{"formula": "monoclinic HfPtS4", "sg": "P2/m, no. 10", "case": "biaxial ε_∥ = -2.4%, (100) plane", "xc": "PBE+D3(BJ)", "V/N [Å³ per atom]": 19.2}
{"formula": "monoclinic Sb4P3I3", "sg": "Pm, no. 6", "case": "external pressure of 3 GPa", "xc": "WC", "V/N [Å³ per atom]": 26.9}